Simulation summary

At the binary-encounter-Bethe (BEB) theory on Hartree-Fock orbitals with an ωB97M-V threshold level, gaseous FeCl(CO) (name: carbonylchloroiron) (remark: not checked against measurements; Hartree-Fock's electronic state may differ from DFT's) shows a total electron-impact ionization cross section at 10 eV of 0.0839 Å², a total electron-impact ionization cross section at 12 eV of 0.225 Å², a total electron-impact ionization cross section at 15 eV of 1.08 Å², a total electron-impact ionization cross section at 20 eV of 2.80 Å², a total electron-impact ionization cross section at 30 eV of 5.47 Å² and a total electron-impact ionization cross section at 50 eV of 7.83 Å².